Simulation summary

NbAs (I41md), free-standing 1.18 nm thick (001) film, 8 atomic layers, unlike faces with the top one Nb-terminated, with 8.3 H atoms/nm² adsorbed in an ordered layer on the top face, 300 K, current along the more conductive in-plane <100> axis
functional: r²SCAN
remark: not checked against measurements; magnetic here, unlike the bulk, perhaps spuriously; functionals differ widely on its moments
ballistic Landauer conductance per width: 5.10 G₀/nm
Sharvin conductance per unit cross section G_Sh/A: 0.335 ×10¹⁵ S/m²
ballistic conductance per unit area relative to bulk: 6.64
conductivity ratio σ/σ_bulk assuming equal, constant relaxation times: 5.31
ratio of majority-spin to total ballistic conductance: 46 %
ballistic conductance ratio G/G_clean (same crystallographic direction): 1.17

Pt (platinum) (Fm-3m, No. 225), freestanding (110) thin film (t = 0.69 nm), 5 atomic layers, 300 K, current along [1-10]
functional: r2SCAN on rescaled PBEsol geometries
remark: not checked against measurements
ballistic conductance per unit width for a Fermi level shift of -0.2 eV: 15.8 G₀/nm
ballistic conductance per unit width for a Fermi level shift of -0.1 eV: 16.9 G₀/nm
ballistic conductance per unit width for a Fermi level shift of +0.1 eV: 15.7 G₀/nm
ballistic conductance per unit width for a Fermi level shift of +0.2 eV: 14.9 G₀/nm

NiSi2 (nickel disilicide) (Fm-3m, No. 225), freestanding (100) thin film (t = 2.87 nm), 21 atomic layers, both faces Si-terminated, 300 K, current along [011]
functional: PBEsol on rescaled r2SCAN geometries
remark: not checked against measurements
ballistic Landauer conductance per width: 23.2 G₀/nm
Sharvin conductance per unit cross section G_Sh/A: 0.624 ×10¹⁵ S/m²
ballistic conductance per unit area relative to bulk: 1.07
conductivity ratio σ/σ_bulk assuming equal, constant relaxation times: 0.988

Co (cobalt) (Fm-3m, No. 225), freestanding (110) thin film (t = 0.49 nm), 4 atomic layers, 300 K, current along [1-10]
functional: r2SCAN on rescaled PBEsol geometries
remark: not checked against measurements
ballistic Landauer conductance per width: 8.80 G₀/nm
Sharvin conductance per unit cross section G_Sh/A: 1.37 ×10¹⁵ S/m²
ballistic conductance per unit area relative to bulk: 1.06
conductivity ratio σ/σ_bulk assuming equal, constant relaxation times: 0.945
ratio of majority-spin to total ballistic conductance: 48 %

TaP (tantalum phosphide) (I41md, No. 109), freestanding (001) thin film (t = 0.57 nm), 4 atomic layers, unlike faces with the top one Ta-terminated, 300 K, current along the less conductive in-plane <100> axis
functional: RPBE on rescaled r2SCAN geometries
remark: not checked against measurements; functionals differ widely on its moments
ballistic Landauer conductance per width: 4.95 G₀/nm
Sharvin conductance per unit cross section G_Sh/A: 0.668 ×10¹⁵ S/m²
ballistic conductance per unit area relative to bulk: 13.2
conductivity ratio σ/σ_bulk assuming equal, constant relaxation times: 7.21
ratio of majority-spin to total ballistic conductance: 49 %

TiSi2 (titanium disilicide) (Fddd, No. 70), freestanding (001) thin film (t = 1.07 nm), with a the shortest axis and c the longest, 5 atomic layers, with 5.1 F atoms/nm² adsorbed in an ordered layer on the top face, 300 K, current along [1-10]
functional: r²SCAN
remark: not checked against measurements
ballistic conductance per unit width for a Fermi level shift of -0.2 eV: 5.39 G₀/nm
ballistic conductance per unit width for a Fermi level shift of -0.1 eV: 4.62 G₀/nm
ballistic conductance per unit width for a Fermi level shift of +0.1 eV: 4.70 G₀/nm
ballistic conductance per unit width for a Fermi level shift of +0.2 eV: 5.77 G₀/nm

RuAl (Pm-3m), free-standing 1.04 nm thick (100) film, 7 atomic layers, both faces Al-terminated, with 5.6 F atoms/nm² adsorbed in an ordered layer on the top face, 300 K, current along [011]
functional: PBEsol on rescaled r2SCAN geometries
remark: not checked against measurements
ballistic Landauer conductance per width: 12.1 G₀/nm
Sharvin conductance per unit cross section G_Sh/A: 0.900 ×10¹⁵ S/m²
ballistic conductance per unit area relative to bulk: 0.657
conductivity ratio σ/σ_bulk assuming equal, constant relaxation times: 0.580
ballistic conductance ratio G/G_clean (same crystallographic direction): 1.15

CoSi (cobalt monosilicide) (P213, No. 198), freestanding (110) thin film (t = 0.62 nm), 12 atomic layers, both faces Si-terminated and cut 0.58 Å above the next Co/Si layer, 300 K, current along [001]
functional: PBEsol on rescaled r2SCAN geometries
remark: not checked against measurements; functionals differ widely on its moments
ballistic Landauer conductance per width: 3.85 G₀/nm
Sharvin conductance per unit cross section G_Sh/A: 0.481 ×10¹⁵ S/m²
ballistic conductance per unit area relative to bulk: 6.36
conductivity ratio σ/σ_bulk assuming equal, constant relaxation times: 6.60
ratio of majority-spin to total ballistic conductance: 55 %

NiSi (Pnma), free-standing 0.67 nm thick (010) film, 4 atomic layers, with 3.5 F atoms/nm² adsorbed in an ordered layer on the top face, 300 K, current along [100]
functional: PBEsol on rescaled r2SCAN geometries
remark: not checked against measurements
ballistic conductance per unit width for a Fermi level shift of -0.2 eV: 3.55 G₀/nm
ballistic conductance per unit width for a Fermi level shift of -0.1 eV: 3.83 G₀/nm
ballistic conductance per unit width for a Fermi level shift of +0.1 eV: 5.16 G₀/nm
ballistic conductance per unit width for a Fermi level shift of +0.2 eV: 5.35 G₀/nm

Mo (molybdenum) (Im-3m, No. 229), freestanding (110) thin film (t = 0.22 nm), 1 atomic layer, 300 K, current along [001]
functional: PBEsol on rescaled r2SCAN geometries
remark: not checked against measurements; the relaxation wasn't fully converged; functionals differ widely on its moments
ballistic Landauer conductance per width: 11.1 G₀/nm
Sharvin conductance per unit cross section G_Sh/A: 3.89 ×10¹⁵ S/m²
ballistic conductance per unit area relative to bulk: 2.96
conductivity ratio σ/σ_bulk assuming equal, constant relaxation times: 2.37

TiAl (P4/mmm), free-standing 1.02 nm thick (001) film, indices of the four-atom cell, 5 atomic layers, both faces Al-terminated, 300 K, current along [1-10]
functional: r²SCAN
remark: not checked against measurements
ballistic conductance per unit width for a Fermi level shift of -0.2 eV: 10.3 G₀/nm
ballistic conductance per unit width for a Fermi level shift of -0.1 eV: 10.3 G₀/nm
ballistic conductance per unit width for a Fermi level shift of +0.1 eV: 6.37 G₀/nm
ballistic conductance per unit width for a Fermi level shift of +0.2 eV: 4.81 G₀/nm

Ir (iridium) (Fm-3m, No. 225), freestanding (110) thin film (t = 1.09 nm), 8 atomic layers, with 9.5 O atoms/nm² adsorbed in an ordered layer on the top face, 300 K, current along [001]
functional: PBEsol on rescaled r2SCAN geometries
remark: not checked against measurements
ballistic conductance per unit width for a Fermi level shift of -0.2 eV: 12.6 G₀/nm
ballistic conductance per unit width for a Fermi level shift of -0.1 eV: 15.3 G₀/nm
ballistic conductance per unit width for a Fermi level shift of +0.1 eV: 14.0 G₀/nm
ballistic conductance per unit width for a Fermi level shift of +0.2 eV: 13.6 G₀/nm

CoAl (Pm-3m), free-standing 1.8 nm thick (110) film, 9 atomic layers, 300 K, current along [1-10]
functional: GGA-PBEsol
remark: not checked against measurements
ballistic Landauer conductance per width: 7.99 G₀/nm
Sharvin conductance per unit cross section G_Sh/A: 0.345 ×10¹⁵ S/m²
ballistic conductance per unit area relative to bulk: 0.790
conductivity ratio σ/σ_bulk assuming equal, constant relaxation times: 0.658

Ru (ruthenium) (P63/mmc, No. 194), freestanding (0001) thin film (t = 1.71 nm), 8 atomic layers, with 7.9 O atoms/nm² adsorbed in an ordered layer on the top face, 300 K, current along [11-20]
functional: PBEsol on rescaled r2SCAN geometries
remark: not checked against measurements
ballistic Landauer conductance per width: 26.9 G₀/nm
Sharvin conductance per unit cross section G_Sh/A: 1.23 ×10¹⁵ S/m²
ballistic conductance per unit area relative to bulk: 0.835
conductivity ratio σ/σ_bulk assuming equal, constant relaxation times: 0.588
ballistic conductance ratio G/G_clean (same crystallographic direction): 0.796

CoSi2 (cobalt disilicide) (Fm-3m, No. 225), freestanding (100) thin film (t = 0.71 nm), 5 atomic layers, both faces Si-terminated, with 7.1 O atoms/nm² adsorbed in an ordered layer on the top face, 300 K, current along [001]
functional: r²SCAN
remark: not checked against measurements
ballistic Landauer conductance per width: 5.84 G₀/nm
Sharvin conductance per unit cross section G_Sh/A: 0.639 ×10¹⁵ S/m²
ballistic conductance per unit area relative to bulk: 0.806
conductivity ratio σ/σ_bulk assuming equal, constant relaxation times: 0.499
ballistic conductance ratio G/G_clean (same crystallographic direction): 0.726

Rh (Fm-3m), free-standing 0.4 nm thick (110) film, 3 atomic layers, 300 K, current along [001]
functional: r²SCAN
remark: not checked against measurements; magnetic here, unlike the bulk, perhaps spuriously; functionals differ widely on its moments
ballistic conductance per unit width for a Fermi level shift of -0.2 eV: 7.32 G₀/nm
ballistic conductance per unit width for a Fermi level shift of -0.1 eV: 8.06 G₀/nm
ballistic conductance per unit width for a Fermi level shift of +0.1 eV: 7.71 G₀/nm
ballistic conductance per unit width for a Fermi level shift of +0.2 eV: 8.01 G₀/nm

MoSi2 (molybdenum disilicide) (I4/mmm, No. 139), freestanding (110) thin film (t = 0.68 nm), 3 atomic layers, 300 K, current along [1-10]
functional: PBEsol on rescaled r2SCAN geometries
remark: not checked against measurements
ballistic conductance per unit width for a Fermi level shift of -0.2 eV: 6.37 G₀/nm
ballistic conductance per unit width for a Fermi level shift of -0.1 eV: 5.36 G₀/nm
ballistic conductance per unit width for a Fermi level shift of +0.1 eV: 5.44 G₀/nm
ballistic conductance per unit width for a Fermi level shift of +0.2 eV: 4.76 G₀/nm

Al3Sc (Pm-3m), free-standing 0.43 nm thick (110) film, 3 atomic layers, both faces Al-terminated, 300 K, current along [001]
functional: r²SCAN
remark: not checked against measurements; magnetic here, unlike the bulk, perhaps spuriously; functionals differ widely on its moments
ballistic Landauer conductance per width: 4.00 G₀/nm
Sharvin conductance per unit cross section G_Sh/A: 0.715 ×10¹⁵ S/m²
ballistic conductance per unit area relative to bulk: 1.23
conductivity ratio σ/σ_bulk assuming equal, constant relaxation times: 1.05
ratio of majority-spin to total ballistic conductance: 52 %

IrAl (Pm-3m), free-standing 1.06 nm thick (110) film, 5 atomic layers, 300 K, current along [001]
functional: r²SCAN
remark: not checked against measurements
ballistic conductance per unit width for a Fermi level shift of -0.2 eV: 11.5 G₀/nm
ballistic conductance per unit width for a Fermi level shift of -0.1 eV: 11.2 G₀/nm
ballistic conductance per unit width for a Fermi level shift of +0.1 eV: 9.98 G₀/nm
ballistic conductance per unit width for a Fermi level shift of +0.2 eV: 9.24 G₀/nm

Os (osmium) (P63/mmc, No. 194), freestanding (0001) thin film (t = 0.86 nm), 4 atomic layers, 300 K, current along [1-100]
functional: PBEsol + non-self-consistent spin-orbit coupling on rescaled r2SCAN geometries
remark: not checked against measurements
ballistic conductance per unit width for a Fermi level shift of -0.2 eV: 16.7 G₀/nm
ballistic conductance per unit width for a Fermi level shift of -0.1 eV: 16.2 G₀/nm
ballistic conductance per unit width for a Fermi level shift of +0.1 eV: 15.8 G₀/nm
ballistic conductance per unit width for a Fermi level shift of +0.2 eV: 15.7 G₀/nm

MoP (molybdenum phosphide) (P-6m2, No. 187), freestanding (10-10) thin film (t = 1.68 nm), 12 atomic layers, unlike faces with the top one P-terminated, 300 K, current along [0001]
functional: r²SCAN
remark: not checked against measurements
ballistic conductance per unit width for a Fermi level shift of -0.2 eV: 12.6 G₀/nm
ballistic conductance per unit width for a Fermi level shift of -0.1 eV: 12.4 G₀/nm
ballistic conductance per unit width for a Fermi level shift of +0.1 eV: 11.1 G₀/nm
ballistic conductance per unit width for a Fermi level shift of +0.2 eV: 11.1 G₀/nm

Al (aluminum) (Fm-3m, No. 225), freestanding (111) thin film (t = 0.23 nm), 1 atomic layer, 300 K, current along [1-21]
functional: RPBE on rescaled r2SCAN geometries
remark: not checked against measurements
ballistic Landauer conductance per width: 6.45 G₀/nm
Sharvin conductance per unit cross section G_Sh/A: 2.13 ×10¹⁵ S/m²
ballistic conductance per unit area relative to bulk: 1.44
conductivity ratio σ/σ_bulk assuming equal, constant relaxation times: 1.31

Cu (copper) (Fm-3m, No. 225), freestanding (100) thin film (t = 0.54 nm), 3 atomic layers, 300 K, current along [011]
functional: PBEsol on rescaled r2SCAN geometries
remark: not checked against measurements
ballistic conductance per unit width for a Fermi level shift of -0.2 eV: 8.87 G₀/nm
ballistic conductance per unit width for a Fermi level shift of -0.1 eV: 8.96 G₀/nm
ballistic conductance per unit width for a Fermi level shift of +0.1 eV: 9.06 G₀/nm
ballistic conductance per unit width for a Fermi level shift of +0.2 eV: 9.11 G₀/nm

TiN (titanium nitride) (Fm-3m, No. 225), freestanding (100) thin film (t = 0.64 nm), 3 atomic layers, with 5.6 N atoms/nm² adsorbed in an ordered layer on the top face, 300 K, current along [011]
functional: RPBE on rescaled r2SCAN geometries
remark: not checked against measurements
ballistic Landauer conductance per width: 7.24 G₀/nm
Sharvin conductance per unit cross section G_Sh/A: 0.875 ×10¹⁵ S/m²
ballistic conductance per unit area relative to bulk: 0.712
conductivity ratio σ/σ_bulk assuming equal, constant relaxation times: 0.586
ballistic conductance ratio G/G_clean (same crystallographic direction): 0.752

RuSi (Pm-3m), free-standing 1.77 nm thick (111) film, 21 atomic layers, both faces Si-terminated, 300 K, current along [1-21]
functional: PBEsol on rescaled r2SCAN geometries
remark: not checked against measurements
ballistic Landauer conductance per width: 10.1 G₀/nm
Sharvin conductance per unit cross section G_Sh/A: 0.444 ×10¹⁵ S/m²
ballistic conductance per unit area relative to bulk: 0.977
conductivity ratio σ/σ_bulk assuming equal, constant relaxation times: 0.747

Nb (Im-3m), free-standing 2.99 nm thick (100) film, 18 atomic layers, 300 K, current along [011]
functional: r²SCAN
remark: not checked against measurements
ballistic conductance per unit width for a Fermi level shift of -0.2 eV: 58.9 G₀/nm
ballistic conductance per unit width for a Fermi level shift of -0.1 eV: 54.3 G₀/nm
ballistic conductance per unit width for a Fermi level shift of +0.1 eV: 47.7 G₀/nm
ballistic conductance per unit width for a Fermi level shift of +0.2 eV: 40.0 G₀/nm

TiSi (titanium monosilicide) (Pnma, No. 62), freestanding (001) thin film (t = 0.5 nm), 8 atomic layers, both faces Si/Ti-terminated and cut 1.13 Å above the next Si/Ti layer, 300 K, current along [100]
functional: RPBE on rescaled r2SCAN geometries
remark: not checked against measurements
ballistic conductance per unit width for a Fermi level shift of -0.2 eV: 1.84 G₀/nm
ballistic conductance per unit width for a Fermi level shift of -0.1 eV: 2.09 G₀/nm
ballistic conductance per unit width for a Fermi level shift of +0.1 eV: 2.84 G₀/nm
ballistic conductance per unit width for a Fermi level shift of +0.2 eV: 2.74 G₀/nm

PtAl (P213, No. 198), freestanding (100) thin film (t = 0.98 nm), 8 atomic layers, both faces Al/Pt-terminated and cut 0.92 Å above the next Al/Pt layer, 300 K, current along the more conductive in-plane <100> axis
functional: RPBE on rescaled r2SCAN geometries
remark: not checked against measurements
ballistic conductance per unit width for a Fermi level shift of -0.2 eV: 4.72 G₀/nm
ballistic conductance per unit width for a Fermi level shift of -0.1 eV: 5.17 G₀/nm
ballistic conductance per unit width for a Fermi level shift of +0.1 eV: 5.25 G₀/nm
ballistic conductance per unit width for a Fermi level shift of +0.2 eV: 4.24 G₀/nm

W (Im-3m), free-standing 0.67 nm thick (110) film, 3 atomic layers, with 7 O atoms/nm² adsorbed in an ordered layer on the top face, 300 K, current along [001]
functional: PBEsol + non-self-consistent spin-orbit coupling on rescaled r2SCAN geometries
remark: not checked against measurements
ballistic conductance per unit width for a Fermi level shift of -0.2 eV: 7.75 G₀/nm
ballistic conductance per unit width for a Fermi level shift of -0.1 eV: 7.31 G₀/nm
ballistic conductance per unit width for a Fermi level shift of +0.1 eV: 7.53 G₀/nm
ballistic conductance per unit width for a Fermi level shift of +0.2 eV: 7.45 G₀/nm

IrSi (iridium monosilicide) (Pnma, No. 62), freestanding (101) thin film (t = 0.42 nm), 6 atomic layers, both faces Ir-terminated and cut 0.21 Å above the next Si layer, 300 K, current along [010]
functional: r²SCAN
remark: not checked against measurements; partly reconstructed from the ideal cut
ballistic Landauer conductance per width: 3.11 G₀/nm
Sharvin conductance per unit cross section G_Sh/A: 0.579 ×10¹⁵ S/m²
ballistic conductance per unit area relative to bulk: 0.851
conductivity ratio σ/σ_bulk assuming equal, constant relaxation times: 0.782

NbP (I41md), free-standing 0.5 nm thick (100) film, 3 atomic layers, 300 K, current along [001]
functional: RPBE on rescaled r2SCAN geometries
remark: not checked against measurements; functionals differ widely on its moments
ballistic conductance per unit width for a Fermi level shift of -0.2 eV: 1.72 G₀/nm
ballistic conductance per unit width for a Fermi level shift of -0.1 eV: 1.36 G₀/nm
ballistic conductance per unit width for a Fermi level shift of +0.1 eV: 1.32 G₀/nm
ballistic conductance per unit width for a Fermi level shift of +0.2 eV: 1.30 G₀/nm

TaAs (tantalum arsenide) (I41md, No. 109), freestanding (112) thin film (t = 0.45 nm), 4 atomic layers, unlike faces with the top one Ta-terminated, 300 K, current along [1-10]
functional: PBEsol + non-self-consistent spin-orbit coupling on rescaled r2SCAN geometries
remark: not checked against measurements; very sensitive to the Fermi level
ballistic conductance per unit width for a Fermi level shift of -0.2 eV: 2.76 G₀/nm
ballistic conductance per unit width for a Fermi level shift of -0.1 eV: 1.33 G₀/nm
ballistic conductance per unit width for a Fermi level shift of +0.1 eV: 0.898 G₀/nm
ballistic conductance per unit width for a Fermi level shift of +0.2 eV: 1.79 G₀/nm